DFT results

tetragonal copper dialuminide [I4/mcm], interstitial P (P<sub>i</sub>) diffusion, fastest diffusion direction [001], 1 bar P2, dilute limit assumed, compound formation neglected by r2SCAN+rVV10 + harmonic transition-state theory on rescaled r2SCAN geometries and vibrations (remark: not checked against measurements) → log₁₀ of the permeability Φ (atoms m⁻¹ s⁻¹) at 100 °C 10.9, log₁₀ of the permeability Φ (atoms m⁻¹ s⁻¹) at 400 °C 14.0, log₁₀ of the permeability Φ (atoms m⁻¹ s⁻¹) at 800 °C 15.4
the intermediate in the aqueous oxidation of the Si-H bond of Si(OSiH3)3-H (a cluster model of silicon's native oxide) by H2O2, 3 further explicit waters, etchant at 1 mol/L, multistep oxidation; at this point: adduct by B3LYP-D4/C-PCM → Si(central)–H(leaving) bond length 1.486 Å